First-principles data

[DFT (PBEsol)] WTiZr2Si4 [Pmm2, #25]: volume per atom = 16.2 Å³/atom